formula; case; theory; remark; q_Bader(ads) [e]; Δφ on adsorption [eV]; ω_max of the adsorbate (harmonic) [1/cm]
O atom adsorbed on Ru(10-15) at a C2H5 precoverage of 5.9 nm⁻²; supercell area of 1.35 nm²; rev-vdW-DF2; "the layer rearranges into a lower form than its reference; the search may have missed a lower arrangement of the layer"; -0.84; 0.13; 548